Computed values

With r2SCAN+rVV10, we obtain for Cs2YbBr4 (space group I4/mmm) an ab-plane effective electron mass of 0.36 m_0 and an electron effective mass along [001] of 0.39 m_0.